DFT results

CuRh9Fe2 [#123] | r²SCAN | energy of formation -0.05 eV per atom
Ca5Al2Si2N8 [Pbcn] | r²SCAN | energy of formation -1.43 eV per atom